Simulation summary

Formula	Space group	System	Functional	Remark	Result
Dy4SiSe3	I4/mmm	-	HSE06	-	computed bandgap energy 0.00 eV
ScGaCl6	C2	-	GW (G0W0@HSE06)	-	computed bandgap energy 6.51 eV
W2MoSe4Te2	P3m1	-	r²SCAN+D3(BJ)	-	mean atomic volume 22.7 Å³/atom
AgCuCl6	P312	-	r²SCAN	-	mean atomic volume 21.3 Å³/atom
CCl2F2 (R-12)	Fdd2	at 1 GPa	SevenNet-l3i5+D3(BJ) (machine-learned potential)	doubtful: it relaxed to a cell whose proportions differ from the given one's by over 8%	mean atomic volume 18.3 Å³/atom
InB4NP4	R3m	on the lattice of GaB4NP4	MS2	-	mean density of states in a window of roughly ±0.2 eV centred on EF 0.223 states/eV per atom
Hg2MgSTe2	I-4m2	+1% biaxial strain in the (110) plane	HSE06	-	strain component in the direction normal to (110) -1.377 %
Co2Cu2Al3	I4mm	-	PET-OMat-S (machine-learned potential)	-	lowest q = 0 optical phonon frequency ν_opt (minus sign if imaginary) 116.3 cm-1
RuFeP2	P2_1/m	+1% biaxial strain in the (001) plane, other dimensions held	PBEsol	-	mean density of states in a window of roughly ±0.2 eV centred on EF 0.473 states/eV per atom; spin polarisation near the Fermi level -31.79 %; largest single-site spin moment (m_max) 0.333 μ_B; average of the two in-plane principal stresses (tension taken as positive) 5.051 GPa
Ba3Mg2Cu2As4	P-3m1	on the lattice of Ba3Mg2Cu2Sb4	HSE06	-	computed Eg^dir 0.622 eV
ordered Sb2S1.5Se1.5	-	nanosheet, +4% biaxial strain in its plane	r²SCAN	-	average nearest-neighbor distance 2.548 Å; thickness d from the bottommost to the topmost atom 6.703 Å; min. Se–1NN distance 2.639 Å; longest Se bond length in the first coordination shell 2.917 Å
FeAu2In	Pmmm	+1.5% uniaxial strain along [100]	HSE06	-	magnetic moment per atom 0.00 μ_B/atom